| compound | case | functional | remark | result |
|---|---|---|---|---|
| diffusion of the pair of substitutional Si and a vacancy on Al sites in bulk θ-CuAl2 | - | RPBE | the same calculation in r2SCAN missed its lab check | diffusion barrier 0.70 eV |
| bilayer model 2 of a-SiO2 on top of a-InGaZnO4 | O atom (bonded to 2 Si at 1.72 to 1.73 Å and 1 In at 2.19 Å; 4.6 Å from the defect's centre; 0.3 Å into the amorphous SiO2 from the interface) at an O vacancy (charge +2; 2.9 Å into the amorphous SiO2 from the interface) in a stack | r²SCAN ΔSCF on HSE06 geometries | atoms' shifts narrowly missed their lab check; one small model of the interface; includes a wider rearrangement of the stack; atoms move off their sites; not converged with the cell's size | O 1s CLS vs. the same atom with the defect absent 3.15 eV |
| reaction Mo(CH2CHCH2)Cp(CO)2* + O* → MoCp(CO)2* + CH2CH(CH2)O* on Mo(321) precovered with 10.8 O per nm² | A = 1.67 nm² | RPBE//rev-vdW-DF2 | the barrier may be far too high, as the path may not begin at the reactant's lowest pose; the surface itself rearranges; the program warned about an electronic state; the layer rearranges into a higher form than its reference, and a lower one may exist; the path's real top is probably higher; the clean surface's value is doubtful; the clean surface was searched harder than the layer; only an estimate, as no saddle converged; it binds differently on the clean surface; the clean surface's cell may differ in width; further bonds break past the saddle | transition-state destabilisation relative to the clean surface, both energies referenced to the gas (positive = less stable) 7.33 eV |
| polar orthorhombic HfO2 (space group Pca2_1) with 6.25% of the cations replaced by Sr and 6.25% by W | σ = 0, single SQS configuration, Hf28Sr2W2O64 | DFT (LDA) | not checked against measurements | calculated bandgap energy (counting any defect levels) 2.5 eV |
| In_Si defect 3.8 Å beneath the Co/Si-terminated (110) surface of CoSi2 | - | BEEF-vdW on rescaled rev-vdW-DF2 geometries | the same calculation in rev-vdW-DF2 missed its lab check on pure metals | substitution energy E_sub with InH3 gas minus 3/2 H2 as the In reservoir and solid Si as the Si reservoir -0.02 eV |
| entrance-channel complex of the gas-phase RhCl2F + HF → RhClF2 + HCl protolysis | triplet electronic state | ωB97X-D3(BJ) | - | distance between the H and Cl atoms that become bonded in the reaction 2.38 Å; Mayer bond order for the hydrogen–chlorine bond established in the course of the reaction 0.07 |
| interstitial oxygen near the SiO2-on-Si0.75Ge0.25(110) interface, Si0.75Ge0.25 strained to Si | 0.6 Å into the Si0.75Ge0.25 from interface 1, bonded to 2 Si at charge 0, Fermi level at the VBM of Si0.75Ge0.25, against O2 molecules | DFT-HSE06 | one site in one model; not checked against measurements | E_f (q = 0) -2.94 eV |
| amorphous oxide with a metal composition of In:Ga:Zn = 1:2:1 | O atom (of a hydroxyl; neighbours Ga at 1.95 Å (which has 5 O), Zn at 1.97 Å (4 O); H at 0.990 Å; 0.99 Å from the defect) at interstitial H (charge +1; as a hydroxyl; nearest metals Zn at 2.2 Å, Zn at 2.6 Å, Ga at 2.7 Å, Ga at 2.8 Å and In at 2.9 Å) | r²SCAN with half a core hole | such values missed their lab check; a learned potential made the glass | O K-edge absorption onset shift relative to the same atom without the defect 1.42 eV; O K-edge NEXAFS centroid shift referenced to the same atom without the defect 1.25 eV |
| the reaction SiF2CH3* → CH3* + SiF2* on Pt(111) | - | harmonic transition-state theory on r²SCAN+rVV10//rev-vdW-DF2 | the same calculation in rev-vdW-DF2 missed its lab check on barriers | 200 °C forward rate constant, log10(k/s⁻¹) 8.1; 300 °C forward rate constant, log10(k/s⁻¹) 8.9; 400 °C forward rate constant, log10(k/s⁻¹) 9.4; log10 of the backward rate constant in site⁻¹ s⁻¹ at 300 °C and unit coverages 4.0 |
| amorphous In-Zn oxide (In:Zn = 5:1) | O atom (bonded to 3 In; to 4 In without the defect; 2.78 Å from the defect) at an O vacancy holding two H (charge 0; as two H on metals; the missing O was bonded to 2 In and 1 Zn; nearest metals Zn at 2.0 Å, In at 2.2 Å, In at 2.5 Å, Zn at 2.7 Å and In at 3.5 Å) | DFT-r2SCAN | not checked against measurements; a learned potential made the glass; includes a lasting rearrangement of the glass; with the core hole its sign may differ | O 1s XPS binding energy shift (initial-state approximation) referenced to the mean of all O sites in the defect-free film -0.36 eV; initial-state O 1s core-level binding energy shift relative to the same atom in the defect-free structure -0.12 eV |
| non-crystalline Ga2O3 | O atom (neighbours Ga at 1.81 Å (which has 4 O), Ga at 1.94 Å (6 O), Ga at 2.00 Å (6 O)), defect-free quenched configuration #5, spectral broadening 1 eV, measured ZnO peak used as the energy calibration standard | r²SCAN with a full core hole | such values missed their lab check; a learned potential made the glass | leading-edge position of the O K-edge XAS at σ_abs = 0.25 Mb 532.26 eV; absorption-weighted mean photon energy ⟨E⟩ at the O K edge from 528 to 548 eV 538.82 eV; energy of the 1st of 3 peaks in the oxygen K-edge X-ray absorption spectrum 534.4 eV; energy of the 2nd of 3 maxima in the oxygen K-edge X-ray absorption spectrum 539.3 eV; O K-edge absorption peak energy (3rd of 3 peaks) 543.9 eV |
| reaction Ti(CH3CH(CH3)O)* → Ti* + CH3CH(CH3)O* on Si/Ti-terminated C54-TiSi2(131) (axes a < b < c) | - | r²SCAN+rVV10//rev-vdW-DF2 | this method puts whole depositions too far uphill | energy change of the surface reaction, each species adsorbed on its own 0.67 eV |
| reaction Zr(CH3O)(MeCp)2(CH3)* → Zr(cyclo[C(CH3)CHCCHCH])(CH3O)(MeCp)(CH3)* + H* on Al-terminated D023-ZrAl3(110) | - | RPBE//rev-vdW-DF2 | - | E_a,app (from the gas-phase reactant) 1.29 eV |
| the reaction CH2CHCCH* → CHCHCCH* + H* on Mo/Si-terminated tetragonal MoSi2(110) | - | RPBE//rev-vdW-DF2 | not checked against measurements | energy change of the surface reaction, each species adsorbed on its own 0.28 eV |
| gas-phase dissociative ionization e⁻ + BMe2(dmae) → BMe(dmae) + CH3⁺ + 2 e⁻ | dmae: 2-dimethylaminoethoxo | ωB97M-V//ωB97X-D3(BJ) | not checked against measurements | thermodynamic energy threshold E_thr at 0 K 13.94 eV |
| single Si vacancy in the near-interface region of Si2N2O on (001)-oriented Si | 9.0 Å from interface 2 into the Si, bonded to 4 Si atoms | HISS | one site in one model; the defect moves or rebonds away from this site; the same calculation in HSE06 missed its lab check | (-1/-2) charge transition level above the Si VBM 1.29 eV |